Computed values

DFT (PBEsol) gives the Ga(Al)^{×} defect (site 2 of 4) in InGa3Al4P8 (No. 160) (48-atom supercell, referenced to the pure elements) an E_form of 0.34 eV.